Calculated properties

[ωB97M-V//ωB97X-D3(BJ)] gaseous MgCp(SiH3), name: (cyclopentadienyl)(silyl)magnesium: change in the cation's energy on relaxing from the neutral's geometry = -0.71 eV
[ωB97M-V//ωB97X-D3(BJ)] gaseous Ge(OH)(iPr-amd), name: (N,N'-diisopropylacetamidinato)(hydroxo)germanium: change in the cation's energy on relaxing from the neutral's geometry = -0.52 eV